{"compound": "wurtzite ZnO", "space_group": "P63mc", "system": "Na on Zn's site, charge -1", "method": "r²SCAN", "remark": "such values missed their lab check, which had only other elements", "initial-state Zn 2p core-level binding-energy shift relative to the perfect crystal, averaged over 8 atoms 3.2 Å from the defect center [eV]": -0.49, "initial-state Zn 2p core-level binding-energy shift relative to the perfect crystal, averaged over 4 atoms 3.3 Å from the defect center [eV]": -0.51}
{"compound": "ZnGaInO₄", "space_group": "P2/m", "system": "hydrogen interstitial next to a fluorine interstitial, Ga and Zn ordered in rows, charge 0", "method": "r²SCAN", "remark": "such values missed their lab check, which had only other elements", "Zn 2p binding energy shift relative to defect-free bulk in the initial-state approximation (single atom 1.9 Å from the defect centre) [eV]": 0.31, "Ga 2p binding energy shift relative to defect-free bulk in the initial-state approximation (single atom 1.9 Å from the defect centre) [eV]": -0.15, "Zn 2p binding energy shift relative to defect-free bulk in the initial-state approximation (single atom 3.0 Å from the defect centre) [eV]": -0.41, "In 3d binding energy shift relative to defect-free bulk in the initial-state approximation (single atom 3.0 Å from the defect centre) [eV]": 0.23, "Ga 2p binding energy shift relative to defect-free bulk in the initial-state approximation (single atom 3.1 Å from the defect centre) [eV]": 0.04, "Ga 2p binding energy shift relative to defect-free bulk in the initial-state approximation (single atom 4.7 Å from the defect centre) [eV]": -0.28}